Calculated properties

1. Cd3In2Se3S3 [R3]: r²SCAN+rVV10 splitting of the top two valence bands 0.00 eV